DFT results

Compound & Space group & Case & Functional & Remark & Result \\
\hline
rhombohedral Mg$_2$Cd$_2$HgTe$_5$ & R3m & - & DFT (PBEsol) & doubtful & direction-averaged lattice contribution to the thermal conductivity at 300 K 2.314 W/m-K; κ$_L$,c(300 K) 1.468 W/m-K; isotopically pure lattice thermal conductivity κ$_{pure}$ at 300 K, averaged over x, y and z 2.346 W/m-K \\
orthorhombic Al$_4$AsSb$_3$ & Amm2 & under 1 GPa & PET-OMat-S (machine-learned potential) & - & direction-averaged lattice contribution to the thermal conductivity at 300 K 28.60 W/m-K; isotopically pure lattice thermal conductivity κ$_{pure}$ at 300 K, averaged over x, y and z 29.10 W/m-K \\